rVV10 gives Ta2V2WCr intermetallic [P4mm, tetragonal] (remark: doubtful: it includes the strain energy of another functional's geometry) an energy of mixing from Ta4WCr and V4WCr in the P4/mmm structure of 19.93 meV/atom.